Calculated properties

BaCu2O2 (I4_1/amd, no. 141)
functional: HSE06
smallest HSE06 direct gap between the first and second conduction bands near the band edge (up to 5 eV): 0.83 eV

Ba4PtO6 (R-3c, no. 167)
functional: HSE06
calculated smallest direct band-gap energy Eg,dir: 3.54 eV

Y3Ni6Cu2 (Im-3m, no. 229)
functional: r²SCAN
mass per unit volume: 7.37 g/cm3
decomposition energy (negative if stable): 13 meV atom⁻¹
cohesive energy per atom: 4.69 eV atom⁻¹
D(EF): 0.27 per eV per atom

Mn5B6 (Cmmm, no. 65), (010) slab, slab: large
functional: RPBE
E_ads(H) from RPBE: -0.03 eV
ΔE_CH3* (RPBE): 0.84 eV
RPBE adsorption energy difference ΔE_H − ΔE_CH3: -0.86 eV

Ga2Al4O9 (P-3c1, no. 165), Na_i center
functional: the study of a defect (r2SCAN, against HSE06's band edges)
ΔEf of the defect at midgap under optimal growth conditions for its formation: 3.48 eV
interstitial E_f at EF = Eg/2 (elemental chemical potential): 2.13 eV

MgZn3Ga2 (Immm)
functional: r2SCAN+rVV10
E_f: 0.0 eV atom⁻¹

BaCd11 (I4_1/amd, no. 141), (321) slab
functional: r²SCAN
E_surf: 0.7 J/m^2

ZnAl2GeN4 (Pmn2_1, no. 31)
functional: HSE06
magnetic moment per atom: 0.0 μB per atom

Pt15GaSi24 (P3m1, no. 156)
functional: r²SCAN
mass per unit volume: 9.51 g/cm3
decomposition energy (negative if stable): 51 meV atom⁻¹
cohesive energy per atom: 5.48 eV atom⁻¹
D(EF): 0.23 per eV per atom

YMnB (Cmcm, no. 63)
functional: r²SCAN
E_f: -0.1 eV atom⁻¹

Mg2In (P-62m, no. 189)
functional: r²SCAN
magnetic moment per atom: 0.0 μB per atom

Ba7MgMn4Fe4O24 (Cm, no. 8), (111) slab
functional: r²SCAN
E_surf: 0.8 J/m^2

SiSe2 (silicon(IV) selenide) (Ibam, no. 72), Cr_Si center
functional: the study of a defect (r2SCAN+rVV10, against HSE06's band edges)
ΔEf of the defect at midgap under optimal growth conditions for its formation: 1.32 eV

VFeAs2 (P2_1/m, no. 11), elements: metals
functional: r²SCAN
formation energy E_f of the most favorable swap defect between two different elements: 0.23 eV

InTi8Nb8Sb7O48 (P1), (110) surface
functional: r²SCAN
E_surf: 0.9 J/m^2

Co2FeO4 (Imma)
functional: r2SCAN+U
cell volume per atom: 10 A^3/atom